Calculated properties

At the r2SCAN meta-GGA level, hexagonal Al₉Ni₂Rb (P6/mmm, hexagonal) shows a ρ_calc of 3.46 g/cc, a decomposition energy (negative if stable) of -19 meV per atom, an E_coh of 3.83 eV atom⁻¹ and a N(E_F) of 0.23 per eV per atom.